First-principles data

Within r²SCAN+rVV10, ZnInGaSe₄ in I-4 is found to have an average volume per atom of 25 Å³ per atom.
Tb₂Co₂Tl in Cmmm was studied in r²SCAN, where its shear modulus μ equals 37 GPa and its modulus of elasticity equals 95 GPa.
TcAl in P4/nmm was studied in r²SCAN, where its 300 K resistivity of 8-nm-wide square nanowires from r2SCAN, corrected for spin-orbit interaction where applicable equals 69.5 micro-ohm cm, its r2SCAN Drude scattering time τ of electrons at room temperature, including any SOC correction equals 54.8 fs, its r2SCAN Ziman electron-phonon resistivity at 77 K, SOC-corrected where applicable equals 2.84 micro-ohm cm, its intraband plasma energy at the r2SCAN level equals 1.93 eV, its relative increase in electron-phonon resistivity with temperature at room temperature in r²SCAN (spin-orbit correction included, if any) equals 0.389 % per K and its resistivity anisotropy ρ_max/ρ_min (r2SCAN, with any spin-orbit correction) equals 1.81.
Within HSE, DyAgTe₂ in P-42₁m (remark: 4f levels left out) is found to have a calculated E_gap of 1.4 eV.
ordered W₀.₅Mo₀.₅ in Cmmm was studied in r²SCAN, where its calculated E_gap equals 0.0 eV.
Within r²SCAN, LaMnSbO6 in Pna21 is found to have a K_0 of 176 GPa.
CuScS₂ in P3m1 was studied in r²SCAN, where its formation energy equals -1.5 eV/atom.
Within r²SCAN, the (10-11) surface of D024 TiPt₃ in P6₃/mmc is found to have a surface energy σ of 2.2 J/m2.
The (3-2-12) surface of Pd20Te7 in R-3 was studied in r²SCAN+rVV10, where its surface energy σ equals 1.2 J/m2.
silicon ditelluride in P-3m1 was studied in vdW-DF-cx, where its average volume per atom equals 27 Å³ per atom.
Within r²SCAN, Cu₃Ga₃SiSe₈ in P-4 is found to have a shear modulus μ of 30 GPa and a modulus of elasticity of 78 GPa.
CdAlSbSe in R3m was studied in HSE, where its average volume per atom equals 29 Å³ per atom.